DLPNO-CCSD(T)/CBS//B3LYP-D4 plus ωB97M-V/SMD solvation run on aqueous Si-O scission with HF as the etching species (SiF₃-OSi(OH)₃ cluster for SiO₂), 2 further explicit waters, etchant at 1 mol/L, associative path (remark: this method missed its lab check) finished: Gibbs energy of the reactant complex relative to the separated reactants (25 °C) = 23.1 kJ/mol, Gibbs energy of the first transition state relative to the separated reactants (Si-F forms and H transfer, 25 °C) = 44.3 kJ/mol, Gibbs energy of the first intermediate relative to the separated reactants (adduct, 25 °C) = 15.5 kJ/mol, Gibbs energy of the second transition state relative to the separated reactants (Si-O forms and H transfer, 25 °C) = 51.7 kJ/mol, Gibbs energy of the second intermediate relative to the separated reactants (adduct, 25 °C) = 21.3 kJ/mol, Gibbs energy of the third transition state relative to the separated reactants (Si-O breaks and H transfer, 25 °C) = 40.0 kJ/mol
PBE0-D3(BJ)/SMD//B3LYP-D4 run on Si-O bond cleavage in Si(OH)₃-OH by HF in aqueous solution, 4 further explicit waters, etchant at 1 mol/L, associative path (remark: this method missed its lab check) finished: Gibbs energy of the reactant complex relative to the separated reactants (25 °C) = 13.6 kJ/mol, Gibbs energy of the first transition state relative to the separated reactants (Si-F forms, 25 °C) = 60.1 kJ/mol, Gibbs energy of the first intermediate relative to the separated reactants (adduct, 25 °C) = 33.8 kJ/mol, Gibbs energy of the second intermediate relative to the separated reactants (adduct, 25 °C) = 22.0 kJ/mol, Gibbs energy of the third transition state relative to the separated reactants (Si-O breaks, 25 °C) = 31.2 kJ/mol, Gibbs energy of the product complex relative to the separated reactants (25 °C) = -6.4 kJ/mol
r2SCAN-D4/SMD//B3LYP-D4 run on aqueous oxidation of the Si-H bond of SiH2(NH2)-H (a cluster model of hydrogen-rich nitride or polysilazane) by peracetic acid, 3 further explicit waters, etchant at 1 mol/L, multistep oxidation (remark: this method missed its lab check) finished: Gibbs energy of the reactant complex relative to the separated reactants (25 °C) = 17.2 kJ/mol, Gibbs energy of the intermediate relative to the separated reactants (adduct, 25 °C) = -25.3 kJ/mol, Gibbs energy of the second transition state relative to the separated reactants (H-O forms, Si-H breaks and O-O breaks, 25 °C) = -4.3 kJ/mol, Gibbs energy of the product complex relative to the separated reactants (25 °C) = -455.1 kJ/mol
r2SCAN-D4/SMD//B3LYP-D4 run on the aqueous cleavage of the Si-O bond of Si(CH3)2(OH)-OSiH3 (a cluster model of a low-k organosilicate) by water (helped by NH3), 3 further explicit waters, etchant at 1 mol/L, associative path (remark: this method missed its lab check) finished: Gibbs energy of the reactant complex relative to the separated reactants (25 °C) = 14.4 kJ/mol, Gibbs energy of the intermediate relative to the separated reactants (adduct, 25 °C) = 73.3 kJ/mol, Gibbs energy of the second transition state relative to the separated reactants (Si-O breaks, 25 °C) = 75.8 kJ/mol, Gibbs energy of the product complex relative to the separated reactants (25 °C) = 14.2 kJ/mol
ωB97M-V/C-PCM//B3LYP-D4 run on Si–N bond cleavage in the silicon nitride cluster model SiH(OH)₂-NHSiH₃ by HF with H₃PO₄ in aqueous solution, 3 further explicit waters, etchant at 1 mol/L, its parts already together, associative path (remark: this method missed its lab check) finished: Gibbs energy of the reactant complex relative to the separated reactants (25 °C) = 23.2 kJ/mol, Gibbs energy of the first transition state relative to the separated reactants (Si-F forms and 2 H transfers, 25 °C) = 47.3 kJ/mol, Gibbs energy of the intermediate relative to the separated reactants (adduct, 25 °C) = -10.9 kJ/mol, Gibbs energy of the product complex relative to the separated reactants (25 °C) = -43.5 kJ/mol
ωB97M-V/SMD//B3LYP-D4 run on aqueous cleavage of the Si-O bond of Si(C(CH3)3)(CH3)2-OSiH3 (a cluster model of a silylated oxide or low-k film) by HF with H3O⁺, 3 further explicit waters, etchant at 1 mol/L, its parts already together, direct path with no adduct (remark: this method missed its lab check) finished: Gibbs energy of the reactant complex relative to the separated reactants (25 °C) = 21.1 kJ/mol, Gibbs energy of the transition state relative to the separated reactants (Si-F forms, Si-O breaks and 3 H transfers, 25 °C) = 99.3 kJ/mol, Gibbs energy of the product complex relative to the separated reactants (25 °C) = 8.7 kJ/mol
DLPNO-CCSD(T)/CBS//B3LYP-D4 plus ωB97M-V/SMD solvation run on the aqueous oxidation of the Si-Si bond of SiF3-SiH3 (a cluster model of silicon) by H2O2 with NH3, 3 further explicit waters, etchant at 1 mol/L, its parts already together, multistep oxidation (remark: this method missed its lab check) finished: Gibbs energy of the reactant complex relative to the separated reactants (25 °C) = 33.1 kJ/mol, Gibbs energy of the first transition state relative to the separated reactants (Si-O forms, 25 °C) = 40.6 kJ/mol, Gibbs energy of the first intermediate relative to the separated reactants (adduct, 25 °C) = 39.8 kJ/mol, Gibbs energy of the second intermediate relative to the separated reactants (adduct, 25 °C) = -12.8 kJ/mol, Gibbs energy of the third transition state relative to the separated reactants (Si-O forms, Si-Si breaks, O-O breaks and H transfer, 25 °C) = 11.9 kJ/mol, Gibbs energy of the product complex relative to the separated reactants (25 °C) = -576.8 kJ/mol
ωB97M-V/C-PCM//B3LYP-D4 run on NH₃-promoted aqueous hydrolysis of the Si-Si bond of Si(SiH₃)₂(OH)-SiH₃ (Si cluster model), 3 further explicit waters, etchant at 1 mol/L, direct path with no adduct (remark: this method missed its lab check) finished: Gibbs energy of the reactant complex relative to the separated reactants (25 °C) = 22.0 kJ/mol, Gibbs energy of the first transition state relative to the separated reactants (Si-O forms, Si-Si breaks and H transfer, 25 °C) = 64.9 kJ/mol, Gibbs energy of the intermediate relative to the separated reactants (with the bond broken and a new group on the center, 25 °C) = 43.2 kJ/mol, Gibbs energy of the second transition state relative to the separated reactants (H transfer, 25 °C) = 45.7 kJ/mol, Gibbs energy of the product complex relative to the separated reactants (25 °C) = -67.8 kJ/mol
ωB97M-V/C-PCM//B3LYP-D4 run on the aqueous cleavage of the Si-Si bond of SiH2-Si on an edge of a ten-atom cage cut from silicon and capped with H, as on a (100) face (a cluster model of silicon) by HF with H3O⁺, 3 further explicit waters, etchant at 1 mol/L, its parts already together, direct path with no adduct (remark: this method missed its lab check) finished: Gibbs energy of the reactant complex relative to the separated reactants (25 °C) = 39.7 kJ/mol, Gibbs energy of the transition state relative to the separated reactants (Si-F forms, Si-Si breaks and 4 H transfers, 25 °C) = 150.8 kJ/mol, Gibbs energy of the product complex relative to the separated reactants (25 °C) = -26.7 kJ/mol
ωB97M-V/SMD//B3LYP-D4 run on aqueous cleavage of the Si-P bond of Si(OH)3-PH2 (a cluster model of phosphorus-doped silicon) by HF, 3 further explicit waters, etchant at 1 mol/L, associative path (remark: this method missed its lab check) finished: Gibbs energy of the reactant complex relative to the separated reactants (25 °C) = 19.6 kJ/mol, Gibbs energy of the first transition state relative to the separated reactants (Si-F forms and 2 H transfers, 25 °C) = 60.7 kJ/mol, Gibbs energy of the intermediate relative to the separated reactants (adduct, 25 °C) = 38.0 kJ/mol, Gibbs energy of the second transition state relative to the separated reactants (Si-P breaks and H transfer, 25 °C) = 55.4 kJ/mol, Gibbs energy of the product complex relative to the separated reactants (25 °C) = -91.0 kJ/mol
PBE0-D3(BJ)/SMD//B3LYP-D4 run on aqueous cleavage of the Ge-O bond of Ge(GeH3)2(OH)-OGeH3 (a cluster model of germanium's native oxide) by acid hydrolysis with H3O⁺, 3 further explicit waters, etchant at 1 mol/L, associative path (remark: this method missed its lab check) finished: Gibbs energy of the reactant complex relative to the separated reactants (25 °C) = 10.4 kJ/mol, Gibbs energy of the first transition state relative to the separated reactants (Ge-O forms, 25 °C) = 34.0 kJ/mol, Gibbs energy of the intermediate relative to the separated reactants (adduct, 25 °C) = 33.6 kJ/mol, Gibbs energy of the second transition state relative to the separated reactants (Ge-O breaks and H transfer, 25 °C) = 30.6 kJ/mol, Gibbs energy of the product complex relative to the separated reactants (25 °C) = 16.0 kJ/mol
LC-ωPBE-D3(BJ)/SMD//B3LYP-D4 run on aqueous cleavage of the Si-O bond of Si-OH at a corner of the cube Si8O12, whose other corners bear H (a cluster model of SiO2) by water (helped by H3PO4), 3 further explicit waters, etchant at 1 mol/L, associative path (remark: this method missed its lab check) finished: Gibbs energy of the reactant complex relative to the separated reactants (25 °C) = 8.7 kJ/mol, Gibbs energy of the first transition state relative to the separated reactants (Si-O forms and 2 H transfers, 25 °C) = 78.7 kJ/mol, Gibbs energy of the second transition state relative to the separated reactants (Si-O breaks, 25 °C) = 68.6 kJ/mol, Gibbs energy of the product complex relative to the separated reactants (25 °C) = 12.4 kJ/mol